Calculated properties

| Crystal | Space group | Case | Theory | Remark | Result |
|---|---|---|---|---|---|
| ScSn2 | I41/amd | - | rSCAN | - | near-Fermi-level density of states (DOS, window half-width ≈ 0.4 eV) 0.460 states/eV per atom |
| Ga3PAs2 | Imm2 | (010) face, film 17.8 angstroms in thickness | LDA | - | calculated minimum vertical band gap 1.094 eV |
| ZnSnF6 | Pm | Pb substitutional on Sn, site fraction 1/4 | PBE | - | ΔE_sub 2.67 eV |
| Ta2GaAg5 | P-4m2 | - | MACE-MPA-0 (machine-learned potential) | - | mean atomic volume 17.2 A^3/atom |
| C | - | substitutional O in a sheet, site fraction 1/32 | PBE | - | electron affinity 3.41 eV |
| ordered GaP0.4As0.6 | Imm2 | (100) face, film 7.9 angstroms in thickness | LDA | doubtful: the k-points may have missed a band edge, or a crossing of bands | electron affinity 4.12 eV |
| CoCu | C2/m | (100) face, film 4.1 angstroms in thickness | PET-OMat-S (machine-learned potential) | - | E_surf 1.65 J m⁻² |
| layered LiMoO2 | R-3m | (11-20) face, film 8.3 angstroms in thickness | PBEsol | - | near-Fermi-level density of states (DOS, window half-width ≈ 0.2 eV) 0.321 states/eV per atom |